Formula & Symmetry & Case & Functional & Result \\
\hline
NbRu2Al & Fm-3m & Mo substituting for Al, 1 in 8 & revTPSS & density of states N(E) averaged over approximately E$_{F}$ ± 0.4 eV 0.301 states/eV per atom \\
HgP$_{2}$ & P$\bar{3}$m1 & V$_{\mathrm{P}}^{0}$ defect, 27-atom supercell & rVV10 & density of states N(E) averaged over approximately E$_{F}$ ± 0.4 eV 0.216 states/eV per atom \\
Bi$_{2}$Sc$_{3}$Se & C2/m & V$_{\mathrm{Bi}}^{0}$ defect (site 3 of 3), 36-atom supercell & HISS & density of states N(E) averaged over approximately E$_{F}$ ± 0.4 eV 0.365 states/eV per atom \\
AlMn$_{3}$B$_{4}$ & Pmmm & - & DFT (PBEsol) & density of states N(E) averaged over approximately E$_{F}$ ± 0.4 eV 0.515 states/eV per atom; spin polarization around the Fermi energy 13.15 %; maximum spin magnetic moment on a single atom 1.578 Bohr magnetons \\
Al$_{12}$Cu$_{4}$IrAgPt$_{2}$ & Cm & - & HSE06 hybrid DFT & density of states N(E) averaged over approximately E$_{F}$ ± 0.4 eV 0.159 states/eV per atom; mixing enthalpy with respect to P3m1 PtAgCu$_{2}$Al$_{6}$ and P3m1 PtIrCu$_{2}$Al$_{6}$ -8.695 meV per atom \\
AgAu$_{5}$Pd$_{2}$ & Pbam & Cd$_{\mathrm{Au}}$ defect (site 1 of 3), 1 of 20 replaced & BLYP & density of states N(E) averaged over approximately E$_{F}$ ± 0.4 eV 0.298 states/eV per atom \\
Sn$_{5}$AlMn$_{6}$Zr & P$\bar{6}$m2 & Sb$_{\mathrm{Sn}}$ defect (site 2 of 4), 20% Sb-doped & HSE06 hybrid DFT & density of states N(E) averaged over approximately E$_{F}$ ± 0.4 eV 0.339 states/eV per atom; spin polarization around the Fermi energy -13.65 %; total spin magnetic moment of the cell 22.63 Bohr magnetons; maximum spin magnetic moment on a single atom 4.114 Bohr magnetons \\
V6MoAl & Amm2 & Ni substituting for Al, 1 in 4 & HSE06 hybrid DFT & density of states N(E) averaged over approximately E$_{F}$ ± 0.4 eV 0.767 states/eV per atom \\
SnSi$_{5}$C$_{3}$Ge$_{3}$ & Pmm2 & Sn$_{\mathrm{Si}}^{0}$ defect (site 4 of 5), 48-atom supercell & GFN1-xTB (tight binding) & density of states N(E) averaged over approximately E$_{F}$ ± 0.4 eV 0.086 states/eV per atom \\
Cu$_{2}$NiBa & R3m & V$_{\mathrm{Cu}}^{0}$ defect (site 2 of 2), 32-atom supercell & r2SCAN+rVV10 & density of states N(E) averaged over approximately E$_{F}$ ± 0.4 eV 0.570 states/eV per atom \\
Ge10Si5C & Pm & Al substituting for Ge (site 3 of 10), 1 in 20 & HSE06 hybrid DFT & density of states N(E) averaged over approximately E$_{F}$ ± 0.4 eV 0.086 states/eV per atom \\
LaBaO & P4/nmm & Sr$_{\mathrm{La}}$ defect, 1 of 8 replaced & r2SCAN meta-GGA & density of states N(E) averaged over approximately E$_{F}$ ± 0.4 eV 1.008 states/eV per atom \\